Simulation summary

We ran rev-vdW-DF2 on AlH2(N(CH3)2) adsorbed on Al-terminated Al3Ta(110) and found that its minimum Al-Al bond length between adsorbate and surface is 2.63 Å, its shortest Al–Ta bond length between adsorbate and surface is 2.84 Å, its shortest N–Al bond length between adsorbate and surface is 2.00 Å, its shortest H–Al bond length between adsorbate and surface is 1.73 Å, its Al-N bond length of the adsorbed species is 1.98 Å and its C-N bond length of the adsorbed species is 1.48 Å.
When Al/Sc-terminated Al₃Sc(111) with adsorbed Al(CH₃)Br₂ is calculated with rev-vdW-DF2 (remark: some starts fell apart, so it may be short-lived), the minimum Al-Al bond length between adsorbate and surface is 2.65 Å, the shortest Al–Sc bond length between adsorbate and surface is 3.15 Å, the shortest Br–Sc bond length between adsorbate and surface is 2.79 Å, the shortest Br–Al bond length between adsorbate and surface is 2.99 Å, the d_max(Al-Br) within the adsorbate is 2.61 Å and the Al-C bond length of the adsorbed species is 1.96 Å.
We ran rev-vdW-DF2 on Al(N(CH3)3) adsorbed on Al-terminated RuAl(100) and found that its minimum Al-Al bond length between adsorbate and surface is 2.70 Å, its Al-N bond length of the adsorbed species is 2.23 Å and its C-N bond length of the adsorbed species is 1.47 Å.
We ran rev-vdW-DF2 on Al(N(CH3)2)2I adsorbed on Al-terminated θ-CuAl2(001) and found that its minimum Al-Al bond length between adsorbate and surface is 2.62 Å, its shortest N–Al bond length between adsorbate and surface is 2.02 Å, its d_max(Al-N) within the adsorbate is 1.97 Å, its d_max(C-N) within the adsorbate is 1.49 Å and its Al-I bond length of the adsorbed species is 2.56 Å.
We ran rev-vdW-DF2 on Al(CH3CH(CH2)CH3)2(N(CH3)2) adsorbed on Al-terminated γ-TiAl(110) and found that its minimum Al-Al bond length between adsorbate and surface is 2.90 Å, its shortest Al–Ti bond length between adsorbate and surface is 3.29 Å, its shortest N–Al bond length between adsorbate and surface is 1.99 Å, its d_max(Al-C) within the adsorbate is 2.04 Å, its d_max(C-C) within the adsorbate is 1.55 Å and its Al-N bond length of the adsorbed species is 2.02 Å.
We ran rev-vdW-DF2 on AlH(CH₃)₂I on Al-terminated Al₃Ti(110) (remark: a bond is so stretched that an adsorbate may be little more than its pieces; some starts fell apart, so it may be short-lived) and found that its minimum Al-Al bond length between adsorbate and surface is 2.87 Å, its shortest Al–Ti bond length between adsorbate and surface is 3.04 Å, its shortest H–Ti bond length between adsorbate and surface is 1.82 Å, its shortest I–Al bond length between adsorbate and surface is 2.86 Å, its Al-C bond length of the adsorbed species is 1.99 Å and its Al-H bond length of the adsorbed species is 1.77 Å.